DFT results

According to WC, AuRhSe₂ (space group P6₃/mmc, No. 194) (+2.25% shear strain between [0001] and [11-20]) (remark: doubtful: the gap is so narrow that the bands may be crossed or inverted) has a calculated direct gap Eg,dir of 0.674 eV.